Calculated properties

Q: What does LAK on r2SCAN geometries give for a Zn atom (bonded to 4 O; 3.23 Å from the defect) at an O vacancy (charge 0; the missing O was bonded to 2 In and 1 Ga; nearest metals Ga at 1.5 Å, In at 1.8 Å, Zn at 3.2 Å, In at 3.3 Å and Zn at 3.4 Å) in amorphous In-Ga-Zn oxide (In:Ga:Zn = 5:1:6) (remark: such values missed their lab check; a learned potential made the glass; includes a lasting rearrangement of the glass)?
A: The ⁶⁷Zn C_Q is 27.4 MHz.

Task: estimate the HSE06 on r2SCAN geometries result for a Zn atom (neighbours O at 1.92, 2.13 and 2.14 Å; H at 1.64 Å; nearest metal In at 2.95 Å; 1.64 Å from the defect) at an O vacancy holding one H (charge +1; as H on metal; the missing O was bonded to 1 In, 1 Ga and 2 Zn; nearest metals Zn at 1.8 Å, In at 2.2 Å, Zn at 2.3 Å, Zn at 3.0 Å and Ga at 3.1 Å) in a-InGaZnO4 (cooling rate 3 K/ps) (remark: such values missed their lab check; a learned potential made the glass).
Answer: ⁶⁷Zn C_Q -31.1 MHz and asymmetry ηQ of the quadrupole coupling tensor 0.18

Task: estimate the HSE06 on r2SCAN geometries result for a Zn atom (bonded to 4 O; 3.42 Å from the defect) at an O vacancy holding one H (charge +1; as H on metal; the missing O was bonded to 1 Ga and 2 Zn; nearest metals Ga at 1.7 Å, Zn at 1.9 Å, Zn at 2.9 Å, Ga at 3.4 Å and Zn at 3.4 Å) in amorphous In-Ga-Zn oxide (In:Ga:Zn = 1:1:4) (remark: such values missed their lab check; a learned potential made the glass).
Answer: ⁶⁷Zn C_Q -18.9 MHz

Q: What does LAK on r2SCAN geometries give for a Zn atom (neighbours O at 1.92, 1.98 and 2.00 Å; H at 1.68 Å; nearest metal In at 2.79 Å; 1.68 Å from the defect) at interstitial H (charge -1; as H on metal; nearest metals Zn at 1.7 Å, In at 1.9 Å, Zn at 2.5 Å, Ga at 3.0 Å and In at 3.1 Å) in amorphous In-Ga-Zn oxide (In:Ga:Zn = 3:1:1) (remark: such values missed their lab check; a learned potential made the glass; usually not the lowest form at this charge; the sign means little, as η is near 1)?
A: The ⁶⁷Zn C_Q is 12.8 MHz and the asymmetry ηQ of the quadrupole coupling tensor is 0.95.

Q: What does DFT (r2SCAN) give for a Zn atom (bonded to 4 O; 3.27 Å from the defect) at interstitial H (charge -1; as H on metal; nearest metals Zn at 1.6 Å, Zn at 1.7 Å, Zn at 2.9 Å, In at 2.9 Å and Ga at 3.0 Å) in amorphous In-Ga-Zn oxide (In:Ga:Zn = 5:1:3) (remark: such values missed their lab check; a learned potential made the glass; usually not the lowest form at this charge)?
A: The ⁶⁷Zn C_Q is 27.4 MHz and the asymmetry ηQ of the quadrupole coupling tensor is 0.48.

Q: What does LAK on r2SCAN geometries give for a Zn atom (bonded to 4 O; 2.92 Å from the defect) at interstitial H (charge -1; as a hydroxyl; nearest metals Ga at 2.3 Å, Zn at 2.6 Å, Ga at 2.7 Å, Zn at 2.9 Å and Zn at 3.3 Å) in amorphous In-Ga-Zn-O (In:Ga:Zn = 1:3:2) (remark: such values missed their lab check; a learned potential made the glass; metals trap two of the electrons, and in HSE06 such forms are almost never as stable as charge +1)?
A: The ⁶⁷Zn C_Q is 16.6 MHz.

Task: estimate the HSE06 on r2SCAN geometries result for a Zn atom (with a share of the trapped electrons; neighbours O at 1.96, 2.07 and 2.09 Å; nearest metal In at 2.61 Å; 3.09 Å from the defect) at interstitial H (charge -1; as a hydroxyl; nearest metals In at 2.7 Å, In at 2.7 Å, In at 2.9 Å, In at 3.1 Å and Zn at 3.1 Å) in amorphous indium-zinc oxide (1:1 In:Zn) (remark: such values missed their lab check; a learned potential made the glass; it may ionize in a larger cell; metals trap two of the electrons, and in HSE06 such forms are almost never as stable as charge +1; includes a lasting rearrangement of the glass).
Answer: ⁶⁷Zn C_Q -16.6 MHz and asymmetry ηQ of the quadrupole coupling tensor 0.78

Q: What does DFT (r2SCAN) give for a Zn atom (bonded to 4 O; 3.61 Å from the defect) at interstitial H (charge +1; as a hydroxyl; nearest metals Ga at 2.3 Å, Zn at 2.4 Å, Zn at 2.5 Å, Zn at 2.6 Å and In at 3.1 Å) in amorphous In-Ga-Zn-O (In:Ga:Zn = 1:1:2) (remark: such values missed their lab check; a learned potential made the glass)?
A: The ⁶⁷Zn C_Q is 15.6 MHz and the asymmetry ηQ of the quadrupole coupling tensor is 0.66.

Q: What does LAK on r2SCAN geometries give for a Zn atom (neighbours O at 1.92, 1.94 and 2.09 Å; H at 1.76 Å; nearest metal Zn at 2.95 Å; 1.76 Å from the defect) at an O vacancy holding two H (charge +2; as one H on metal and a hydroxyl; the missing O was bonded to 3 In and 1 Zn; nearest metals Zn at 2.1 Å, In at 2.1 Å, In at 2.2 Å, In at 2.7 Å and Zn at 2.8 Å) in amorphous indium-zinc oxide (1:3 In:Zn) (remark: such values missed their lab check; a learned potential made the glass)?
A: The ⁶⁷Zn C_Q is 24.7 MHz and the asymmetry ηQ of the quadrupole coupling tensor is 0.73.

Task: estimate the HSE06 on r2SCAN geometries result for a Zn atom (bonded to 4 O at 1.92 to 1.98 Å) in amorphous In-Ga-Zn-O (In:Ga:Zn = 2:1:3) (quenched structure 1, no defects) (remark: such values missed their lab check; a learned potential made the glass).
Answer: ⁶⁷Zn C_Q 11.8 MHz

Task: estimate the LAK on r2SCAN geometries result for a Zn atom (bonded to 4 O; 3.74 Å from the defect) at an O vacancy (charge 0; the missing O was bonded to 1 In, 2 Ga and 1 Zn; nearest metals Ga at 1.7 Å, Ga at 1.7 Å, Zn at 1.8 Å, In at 2.7 Å and Ga at 3.2 Å) in amorphous In-Ga-Zn-O (In:Ga:Zn = 1:3:6) (remark: such values missed their lab check; a learned potential made the glass).
Answer: ⁶⁷Zn C_Q 15.8 MHz

Q: What does DFT (r2SCAN) give for a Zn atom (bonded to 4 O; 3.86 Å from the defect) at interstitial H (charge -1; as H on metal; nearest metals Zn at 1.7 Å, Zn at 1.9 Å, Zn at 2.3 Å, Zn at 2.6 Å and Zn at 3.1 Å) in amorphous indium-zinc oxide (1:5 In:Zn) (remark: such values missed their lab check; a learned potential made the glass; usually not the lowest form at this charge)?
A: The ⁶⁷Zn C_Q is 29.1 MHz and the asymmetry ηQ of the quadrupole coupling tensor is 0.18.

Q: What does DFT (r2SCAN) give for a Zn atom (bonded to 4 O; 3.03 Å from the defect) at interstitial H (charge +1; as a hydroxyl; nearest metals Zn at 2.3 Å, Zn at 2.4 Å, In at 2.4 Å, Zn at 2.4 Å and In at 2.8 Å) in amorphous indium-zinc oxide (1:2 In:Zn) (remark: such values missed their lab check; a learned potential made the glass; the sign means little, as η is near 1)?
A: The ⁶⁷Zn C_Q is 22.8 MHz and the asymmetry ηQ of the quadrupole coupling tensor is 0.90.

Q: What does DFT (r2SCAN) give for a Zn atom (bonded to 5 O; 3.67 Å from the defect) at an O vacancy holding one H (charge +1; as H on metal; the missing O was bonded to 2 In and 1 Ga; nearest metals In at 2.0 Å, In at 2.4 Å, Ga at 2.4 Å, Ga at 3.2 Å and Zn at 3.5 Å) in amorphous In-Ga-Zn-O (In:Ga:Zn = 3:1:2) (remark: such values missed their lab check; a learned potential made the glass)?
A: The ⁶⁷Zn C_Q is 28.3 MHz and the asymmetry ηQ of the quadrupole coupling tensor is 0.55.

Q: What does LAK on r2SCAN geometries give for a Zn atom (bonded to 4 O; 3.90 Å from the defect) (the higher in coupling of 2 such) at an O vacancy (charge +2; the missing O was bonded to 1 In, 2 Ga and 1 Zn; nearest metals Ga at 2.4 Å, Zn at 2.5 Å, In at 2.5 Å, Ga at 2.8 Å and Ga at 3.6 Å) in amorphous In-Ga-Zn-O (In:Ga:Zn = 1:2:1) (remark: such values missed their lab check; a learned potential made the glass)?
A: The ⁶⁷Zn C_Q is 23.2 MHz.

Task: estimate the DFT (r2SCAN) result for a Zn atom (bonded to 4 O; 3.86 Å from the defect) at an O vacancy holding one H (charge +1; as H on metal; the missing O was bonded to 1 Ga and 2 Zn; nearest metals Ga at 1.9 Å, Zn at 2.0 Å, Zn at 2.8 Å, Zn at 3.0 Å and Zn at 3.3 Å) in amorphous In-Ga-Zn-O (In:Ga:Zn = 2:1:1) (remark: such values missed their lab check; a learned potential made the glass).
Answer: ⁶⁷Zn C_Q 25.0 MHz and asymmetry ηQ of the quadrupole coupling tensor 0.74

Task: estimate the LAK on r2SCAN geometries result for a Zn atom (bonded to 4 O; 3.42 Å from the defect) at an O vacancy holding one H (charge +1; as H on metal; the missing O was bonded to 2 In and 2 Zn; nearest metals In at 2.1 Å, Zn at 2.2 Å, Zn at 2.6 Å, In at 2.6 Å and Zn at 3.3 Å) in amorphous In-Zn oxide (In:Zn = 2:1) (remark: such values missed their lab check; a learned potential made the glass).
Answer: ⁶⁷Zn C_Q 32.1 MHz

Task: estimate the HSE06 on r2SCAN geometries result for a Zn atom (bonded to 4 O; 3.14 Å from the defect) at an O vacancy holding one H (charge -1; as H on metal; the missing O was bonded to 2 Ga and 2 Zn; nearest metals Ga at 1.5 Å, Ga at 1.6 Å, Zn at 1.9 Å, Zn at 2.4 Å and Zn at 2.9 Å) in amorphous gallium-zinc oxide (1:1 Ga:Zn) (remark: such values missed their lab check; a learned potential made the glass; metals trap two of the electrons, and in HSE06 such forms are almost never as stable as charge +1; the sign means little, as η is near 1).
Answer: ⁶⁷Zn C_Q -24.4 MHz

Task: estimate the HSE06 on r2SCAN geometries result for a Zn atom (bonded to 4 O at 1.82 to 2.24 Å) in amorphous In-Ga-Zn oxide (In:Ga:Zn = 2:2:1) (defect-free, quenched sample 8) (remark: such values missed their lab check; a learned potential made the glass).
Answer: ⁶⁷Zn C_Q -47.7 MHz